Calculated properties

According to r2SCAN on r2SCAN+rVV10 geometries, a surface Al atom (bonded to 3 O, and to Cl of the adsorbate; 0.5 Å above the adsorbate-free surface's top heavy atom) beside reacted SiH3Cl (split into SiH3 (on O) and Cl (on Al)) on bare α-Al2O3(0001) (coverage 0.73 per nm²) (remark: other products may be lower) has a Bader charge on Al in the ground state of 2.47 e and a final-state partial charge on Al from Bader analysis, including the charge of the core hole of 2.90 e.